Calculated properties

Se_As in InGa2P2As (space group Imm2) (1/5 substitution) was studied in GGA-PBEsol, where its substitution energy E_sub equals 0.27 eV.
Ga_Si (site 2 of 2) in NiSi3P4 (space group Fmm2) (doped at 1 in 12, biaxially strained by +0.75% in the (110) plane) was studied in GGA-PBE (remark: doubtful: it includes the strain energy of another functional's geometry), where its substitution energy E_sub equals -0.03 eV.
C substituting for N in AcN (space group P63mc) (1 in 24) was studied in r²SCAN, where its substitution energy E_sub equals 3.68 eV.
In substituting for Pb (next to 1 Se and 5 Te) in Pb3SnSeTe3 (space group P4/mmm) (1 in 12) was studied in r²SCAN+rVV10 (remark: doubtful), where its substitution energy E_sub equals 0.26 eV.
Sb substituting for Bi in Li2MgBi (space group P4/mmm) (1 in 8) was studied in r²SCAN+rVV10, where its substitution energy E_sub equals -0.34 eV.
C_N (site 2 of 6) in In3GaAl2N6 (space group P1) (1/12 substitution) was studied in AM05 (remark: doubtful: it includes the strain energy of another functional's geometry), where its substitution energy E_sub equals 3.92 eV.
Hf substituting for Sn in Ba2SnTiO6 (space group Fm-3m) (1 in 4) was studied in LDA (remark: doubtful: it includes the strain energy of another functional's geometry), where its substitution energy E_sub equals -5.75 eV.
Within optB88-vdW, Bi_Hf in HfSnS4 (space group P-3m1) (1/4 substitution) (remark: doubtful: it includes the strain energy of another functional's geometry) is found to have a substitution energy E_sub of 5.12 eV.
Te_S in ordered WS0.5Se1.5 (space group P3m1) (1/4 substitution) was studied in GGA-PBE (remark: doubtful: it includes the strain energy of another functional's geometry), where its substitution energy E_sub equals 1.32 eV.
Sb_Se (site 3 of 3) in Pt3SSe3Te2 (space group P3m1) (1/12 substitution) was studied in optB88-vdW (remark: doubtful: it includes the strain energy of another functional's geometry), where its substitution energy E_sub equals 0.26 eV.
O_N (next to 4 Sc and 2 Y) in YScN2 (space group P4/mmm) (1/16 substitution) was studied in GGA-PBEsol, where its substitution energy E_sub equals -3.23 eV.
Within PET-OMat-S (machine-learned potential), Sb_Si (site 2 of 2) in ordered Sn0.25Si0.75O2 (space group P2/m) (1/12 substitution) is found to have a substitution energy E_sub of 4.53 eV.
Mg_Al in Ga2AlAs3 (space group I-4m2) (1/5 substitution) was studied in PET-MAD-S 1.6 (machine-learned potential), where its substitution energy E_sub equals 0.46 eV.
Within GGA-PBEsol, O_N (next to 6 Hf) in ordered Hf0.6Zr0.4N (space group C2/m) (1/15 substitution) (remark: doubtful: it includes the strain energy of another functional's geometry) is found to have a substitution energy E_sub of -0.95 eV.
Within GGA-PBEsol, B_C (site 2 of 6) in ZrSiC2 (space group P3m1) (1/24 substitution) is found to have a substitution energy E_sub of 1.27 eV.
O substituting for N in ScAlN2 (space group R-3m) (1 in 14) was studied in AM05 (remark: doubtful: it includes the strain energy of another functional's geometry), where its substitution energy E_sub equals -2.24 eV.
Bi_Se (site 2 of 2) in ordered AlTe0.25Se0.5S0.25 (space group P3m1) (1/8 substitution) was studied in PBEsol+D3 (remark: doubtful: it includes the strain energy of another functional's geometry), where its substitution energy E_sub equals 2.84 eV.
Within RPBE, Br_Se (next to 1 Mg and 3 Zn) in ordered Mg0.5Zn0.5Se (space group P3m1) (doped at 1 in 18, biaxially strained by -0.8% in the (0001) plane) (remark: doubtful: it includes the strain energy of another functional's geometry) is found to have a substitution energy E_sub of 1.56 eV.
Within WC, F_O in alpha-Al2O3 (1/24 substitution) (remark: doubtful: it includes the strain energy of another functional's geometry) is found to have a substitution energy E_sub of 4.14 eV.
Within GGA-PBE, In_Ge in ordered Ge1.5Si1.5N4 (space group P-6) (1/6 substitution) is found to have a substitution energy E_sub of 2.94 eV.
Bi_Mg in spinel MgGa2O4 (1/4 substitution) was studied in GGA-PBE (remark: doubtful: it includes the strain energy of another functional's geometry), where its substitution energy E_sub equals 6.65 eV.
P_O (next to 2 Ti) in Ba2TiNbO6 (space group Cmmm) (1/18 substitution) was studied in GGA-PBE (remark: doubtful: it includes the strain energy of another functional's geometry), where its substitution energy E_sub equals 5.61 eV.
Ge_Sb in ordered In0.5Al0.5As0.5Sb0.5 (space group P3m1) (1/9 substitution) was studied in GGA-PBEsol (remark: doubtful: it includes the strain energy of another functional's geometry), where its substitution energy E_sub equals 0.15 eV.
Within PET-OMat-S (machine-learned potential), Cd_Y in Ga3YN4 (space group P-43m) (1/4 substitution) is found to have a substitution energy E_sub of 4.28 eV.